PBE predicts that a thin film exposing the (11-20) face of Y2CSe (approximately 7 Å thick, indexed in the ordered unit cell, with S on the outermost Se sites) has an ionization potential (IP) of 3.15 eV.
r2SCAN gives a wurtzite boron nitride(11-20) slab (film thickness 8.9 Å) an ionization potential (IP) of 6.89 eV.
LAK gives the (010) surface of HgP4 in P21/c (15.6 Å film) an ionization potential (IP) of 5.23 eV.
PBE+D3(BJ) gives a MgZnSe2(11-20) slab in P3m1, no. 156 (film thickness 10.4 Å) an ionization potential (IP) of 5.90 eV.
HSE06 gives an AlBN2(010) slab in Pmc21, no. 26 (film thickness 10.0 Å) an ionization potential (IP) of 5.98 eV.
PBE0@PBE predicts that a sheet of InSe in R3m (3 layers) has an ionization potential (IP) of 6.13 eV.
rSCAN gives a thin film exposing the (100) face of ScIn3Te4 (≈8-Å-thick layer) an ionization potential (IP) of 5.20 eV.
PBE predicts that the (10-10) surface of alpha-AlF3 in R-3c (4.3 Å film) has an ionization potential (IP) of 10.01 eV.
LDA predicts that a two-dimensional crystal of In2PBr in Pmn21, no. 31 (2 ML) (remark: doubtful: the k-points may have missed a band edge, or a crossing of bands) has an ionization potential (IP) of 5.82 eV.
r2SCAN predicts that an In2PSb(11-20) slab in P3m1, no. 156 (film thickness 8.7 Å) has an ionization potential (IP) of 5.16 eV.
LDA gives the (100) facet of titania(B) (film thickness 5.9 Å) an ionization potential (IP) of 8.18 eV. When TiO2 (phase not stated) is measured, the ionisation energy is 7.3 eV.
PBE gives an Y2HfSiO7(010) slab in Cm, no. 8 (film thickness 4.6 Å) an ionization potential (IP) of 4.78 eV.
LDA gives a sheet of ZrSnS4 in P2/m (1 layer) an ionization potential (IP) of 6.68 eV.
PBE gives the (111) surface of cubic Ag2O in Pn-3m (11.1 Å film) an ionization potential (IP) of 5.08 eV.
HSE06@PBE gives a B1 zinc(II) oxide(001) slab (film thickness 19.2 Å) an ionization potential (IP) of 6.53 eV. Measurements on ZnO (P63mc) find an ionisation energy of 7.92 eV.
PBE gives a GaAl2As3(100) slab in Imm2, no. 44 (film thickness 4.1 Å) an ionization potential (IP) of 5.50 eV.
revPBE+D3(BJ) gives a two-dimensional crystal of In3AlGa2Se6 (remark: doubtful) an ionization potential (IP) of 5.99 eV.
PBE gives the (100) facet of bismuth triselenide (Bi2Se3) in Pnma, no. 62 (film thickness 11.7 Å) an ionization potential (IP) of 5.53 eV.
HSE06@PBE predicts that a two-dimensional crystal of ZrSn2S6 in C2/m, no. 12 (2 ML) has an ionization potential (IP) of 7.20 eV.
PBE gives a cubic cesium iodide(110) slab (film thickness 9.9 Å) an ionization potential (IP) of 4.91 eV. Experimentally, CsI (Pm-3m) has an ionisation energy of 6.45 eV (photoelectric threshold).
PBE gives a Ca2VN3(001) slab in C2/c, no. 15 (film thickness 5.7 Å) an ionization potential (IP) of 4.31 eV.
PBE+D3(BJ) gives a two-dimensional crystal of Sb4SSe2Te3 in Cm, no. 8 (2 ML) (remark: doubtful) an ionization potential (IP) of 5.13 eV.
LDA predicts that the (100) facet of zirconium oxide (ZrO2) in Pca21, no. 29 (film thickness 10.5 Å) has an ionization potential (IP) of 7.73 eV.
HSE06@PBE gives the (100) surface of GeSnO4 in Cmmm (9.8 Å film) an ionization potential (IP) of 9.11 eV.
r2SCAN predicts that the (110) facet of lead metastannate (PbSnO3) in Cmcm, no. 63 (film thickness 6.2 Å) has an ionization potential (IP) of 5.57 eV.
RPBE predicts that a sheet of InGa2Sb3Te9 (remark: doubtful) has an ionization potential (IP) of 4.51 eV.
PBE gives a chalcopyrite copper gallium telluride(110) slab in I-42d, no. 122 (film thickness 6.5 Å) an ionization potential (IP) of 4.93 eV.
PBEsol gives the neutral sulfur vacancy (V_S) (site 2 of 2) in a sheet of Al4TeSeS2 (supercell of 32 atoms) (remark: doubtful) an ionization potential (IP) of 5.41 eV.
HSE06@PBE predicts that the (100) facet of argutite (germanium oxide) (film thickness 11.1 Å) has an ionization potential (IP) of 9.81 eV.
LAK predicts that a Mg2AsI(11-20) slab in R3m, no. 160 (film thickness 4.4 Å) has an ionization potential (IP) of 5.43 eV.
WC predicts that a sheet of CdPb2Br6 has an ionization potential (IP) of 6.88 eV.
PBEsol predicts that an In2NAs(11-20) slab in P3m1, no. 156 (film thickness 5.8 Å) has an ionization potential (IP) of 4.99 eV.